Simulation summary

the first transition state in the aqueous cleavage of the Al-Sb bond of AlCl2(H2O)-SbH2 (a cluster model of AlSb) by HCl, 3 further explicit waters, etchant at 1 mol/L, its parts already together, direct path with no adduct; at this point: H transfer by B3LYP-D4/C-PCM => Al-Sb distance (bond to the leaving group) 2.660 Å, magnitude of the imaginary frequency 675 cm-1